DFT results

HSE06 run on Al3 As2 N1 in No. 156 finished: volume = 18.3 Å³/atom
HSE06 run on ZnCd3Se4 in Amm2 finished: mean distance from Zn to its 4 nearest neighbours = 2.513 Å
LAK run on As2 K1 Mg3 P1 Zn1 in No. 25 finished: calculated band gap = 1.68 eV
LDA run on Ge1 Ir3 Pd3 Si2 in No. 174 (remark: doubtful: it includes the strain energy of another functional's geometry) finished: formation energy = -0.47 eV/atom